Calculated properties

Compound	Symmetry	Theory	Result
LaMg3Ga2	Immm	r2SCAN	unscreened Drude ħω_p 2.27 eV; minimum unscreened ħω_p over polarizations 2.15 eV; lowest plasmon energy 12.22 eV; αs (opaque sample) 39 %; daylight transmission at 10 nm thickness 15 %; spectral width of the indefinite-permittivity range 0.00 eV
C18H28Br2O2	P-1	r2SCAN+rVV10	effective mass of holes at 3° to the a-axis 4.1 mₑ; m* of holes at 20° from the c-axis 17 mₑ
NiClF2	R-3m	HSE06	calculated Eg (one spin channel) 4.98 eV
Ti2Mn2Rh2GaAl	P-4m2	r2SCAN	K/G 2.67; longitudinal wave speed cL 5.53 km/s; S-wave velocity VS 2.77 km/s; mean sound speed 3.10 km/s; θD 380 K; minimum phonon thermal conductivity 1.0 W/(m·K)
Cs2KTl2Br7	I4/mmm	r2SCAN+rVV10	NN Tl–Br separation 2.84 Å; NN Cs–Br separation 3.55 Å; NN K–Br separation 3.95 Å
MnFeRuGa	Cm	r2SCAN	Ga 4s electron count per atom (filled states) 1.2; Ga 4s-band center vs. EF (occupied states) -7.43 eV; Ga 4p electron count per atom (filled states) 2.6; Ga 4p-band center vs. EF (occupied states) -3.69 eV
Y3Au4Ga2	C2/m	r2SCAN	D(EF) 0.46 per eV per atom
Cs2LiPS4	P-1	r2SCAN with spin–orbit coupling	valence-band spin-splitting energy 0.00 meV; α (VB spin splitting) 0.00 eV Å; conduction-band spin splitting Δc 0.00 meV; CB spin-splitting coefficient α 0.00 eV Å